With r2SCAN, we obtain for SrY5S6 (C2/m) an average Sr Bader charge of 1.37 e, an average Y Bader charge of 1.75 e and an average S Bader charge of -1.69 e.
With r2SCAN+rVV10, we obtain for ZnTe5 (Cmmm, No. 65) an average Zn Bader charge of 0.58 e and an average Te Bader charge of -0.12 e.
With r2SCAN, we obtain for Na4Ga3Ge3O12(BH4) sodalite an average Na Bader charge of 0.89 e, an average Ga Bader charge of 1.97 e, an average Ge Bader charge of 2.49 e, an average H Bader charge of -0.65 e, an average B Bader charge of 1.73 e and an average O Bader charge of -1.34 e.
Calculations on Tl3PuSb2Te6 (C2/m, No. 12) with r2SCAN+rVV10 yield an average Tl Bader charge of 0.45 e, an average Pu Bader charge of 1.57 e, an average Sb Bader charge of 0.68 e and an average Te Bader charge of -0.71 e.
Calculations on Sr2YbMoO6 (P21/c, No. 14) with r2SCAN+U yield an average Sr Bader charge of 1.62 e, an average Yb Bader charge of 2.05 e, an average Mo Bader charge of 2.69 e and an average O Bader charge of -1.33 e.
With r2SCAN, we obtain for Sc2TaAg (P4/mmm, No. 123) an average Sc Bader charge of 1.35 e, an average Ta Bader charge of -1.46 e and an average Ag Bader charge of -1.24 e.
Calculations on Nb2Co2Al (P4/mbm, No. 127) with r2SCAN yield an average Nb Bader charge of 1.00 e, an average Co Bader charge of -1.33 e and an average Al Bader charge of 0.68 e.
With r2SCAN, we obtain for YMg14Ga (P-6m2, No. 187) an average Ga Bader charge of -2.39 e.
With r2SCAN+rVV10, we obtain for Sr2I3Cl (C2/m, No. 12) an average Sr Bader charge of 1.57 e, an average I Bader charge of -0.76 e and an average Cl Bader charge of -0.85 e.
Calculations on YHf2Ga2 (P4/mbm, No. 127) with r2SCAN yield an average Y Bader charge of 1.26 e, an average Hf Bader charge of 0.83 e and an average Ga Bader charge of -1.46 e.
With r2SCAN, we obtain for Hf5Zr5Sn6 (Amm2) an average Hf Bader charge of 0.96 e, an average Zr Bader charge of 1.10 e and an average Sn Bader charge of -1.72 e.
Calculations on SrSc2Pt2 (I4/mmm, No. 139) with r2SCAN yield an average Sr Bader charge of 1.37 e, an average Sc Bader charge of 1.49 e and an average Pt Bader charge of -2.17 e.
Calculations on Zn2SeS (P-4m2) with r2SCAN yield an average Zn Bader charge of 0.90 e, an average Se Bader charge of -0.84 e and an average S Bader charge of -0.96 e.
With r2SCAN, we obtain for Sr3CaNb2O9 (P21/c, No. 14) an average Sr Bader charge of 1.63 e, an average Ca Bader charge of 1.57 e, an average Nb Bader charge of 2.83 e and an average O Bader charge of -1.35 e.
With r2SCAN, we obtain for Ti8NiSn2 (Cm, No. 8) an average Ti Bader charge of 0.59 e, an average Ni Bader charge of -1.58 e and an average Sn Bader charge of -1.57 e.
With r2SCAN, we obtain for La4RhIr2 (C2/m, No. 12) an average La Bader charge of 1.26 e, an average Rh Bader charge of -1.34 e and an average Ir Bader charge of -1.84 e.